{"formula": "Cd3SSeTe", "sg": "Imm2", "case": "(010) surface, 11.1 Å film", "xc": "Stillinger-Weber (force field)", "surface energy γ [J m⁻²]": 0.7}